According to DFT-r2SCAN, monoclinic Ag2 Ca8 Rh1 (C2/m) has a volume of 30.6 Å³ per atom.
According to DFT-r2SCAN, tetragonal Ga3 Hf1 Ir4 Y2 (P4̄m2) (remark: metallic, and in good metals electrons carry most of the heat) has a bulk over shear modulus of 5.04, a longitudinal sound speed of 3.95 km/s, a transverse sound speed of 1.56 km/s, a mean sound speed of 1.77 km/s, a Debye temperature of 199 K and a minimum lattice thermal conductivity of 0.56 W/(m K).
At the DFT-HSE06 level, La(CO3)(OH) (P212121) shows a calculated band gap of 7.32 eV.
According to r²SCAN shifted to the HSE06 gap, phase II CsNO₃ has an onset of direct absorption at 1 per μm of 5.59 eV, a calculated onset above band gap of 0.10 eV, an onset of direct absorption at 10 per μm of 6.88 eV, a direct absorption at 589 nm of 0.00 per μm and an efficiency of an ideal solar cell 0.5 μm thick by direct absorption of 0.0 %.
According to DFT-r2SCAN, Ni5Rh3 (I-4m2) (remark: metallic, and in good metals electrons carry most of the heat) has a bulk over shear modulus of 2.15, a longitudinal sound speed of 5.95 km/s, a transverse sound speed of 3.19 km/s, a mean sound speed of 3.56 km/s, a Debye temperature of 462 K and a minimum lattice thermal conductivity of 1.3 W/(m K).
At the DFT-r2SCAN level, orthorhombic As1 C1 Hf3 (Cmcm) shows a colour CIELAB (L*) of 75, a colour CIELAB (a*) of 1, a colour CIELAB (b*) of 6 and a colour CIELAB (C*) of 6.
At the DFT-r2SCAN level, t-BaSnF₄ shows a r2SCAN gap without the coupling of 3.83 eV.
At the r²SCAN shifted to the HSE06 gap level, ZnTi2O2(PO4)2 (Fdd2) shows a refractive index at long wavelengths of 1.89, an electronic permittivity of 3.57, a refractive index at 589 nm of 1.94, a birefringence at long wavelengths of 0.116, a birefringence at 589 nm of 0.134 and a Abbe number of 27.
At the r²SCAN+rVV10 level, rhombohedral H1 Ta1 Te2 (R3m) shows an electron density of states mass of 1.6 m_e, an effective density of conduction states at 300 K of 4.9e+19 per cm³, a distance to the next conduction band of 0.93 eV, a hole mass of 1.5 m_e, a hole density of states mass of 6.0 m_e and an effective density of valence states at 300 K of 3.7e+20 per cm³.
According to DFT-r2SCAN, tetragonal Co1 Nb1 Pt2 (P4/mmm) has a states at Fermi level with spin-orbit coupling of 0.50 per eV per atom and a cohesive energy with spin-orbit coupling of 5.78 eV/atom.
At the r²SCAN+SOC level, triclinic C₃₂H₂₆O₈ (P1̄) shows a valence spin splitting of 0.00 meV, a valence spin splitting coefficient α of 0.00 eV Å, a conduction spin splitting of 0.00 meV and a conduction spin splitting coefficient α of 0.00 eV Å.
At the r²SCAN+SOC level, rhombohedral Bi2 Mg1 S4 (R3̄m) shows a valence spin splitting of 0.00 meV, a valence spin splitting coefficient α of 0.00 eV Å, a conduction spin splitting of 0.00 meV and a conduction spin splitting coefficient α of 0.00 eV Å.
According to r²SCAN+rVV10, monoclinic Cs1 I1 N1 (C2/m) has a formation energy of -1.15 eV per atom.
According to DFT-r2SCAN, trigonal Pt3 Ti1 Zn2 (P3̄m1) has an absorption of a small sphere in water (400 to 700 nm) of 16 μm²/μm³ and an absorption of a small sphere in water (700 to 1350 nm) of 5.7 μm²/μm³.
At the DFT-r2SCAN level, triclinic N2 O1 Ti2 (P1) shows a volume of 10.5 Å³ per atom.
At the r²SCAN+SOC level, SrAu2GeSe4 (I222) shows a valence spin splitting of 28 meV, a valence spin splitting coefficient α of 0.26 eV Å, a conduction spin splitting of 0.00 meV and a conduction spin splitting coefficient α of 0.15 eV Å.